First-principles data

Al(dmap) adsorbed on Al-terminated θ-CuAl2(001), dmap: 1-dimethylamino-2-propoxide by rev-vdW-DF2 → Al–N bond length in the adsorbate 2.12 Å, longest intra-adsorbate C-N bond length 1.49 Å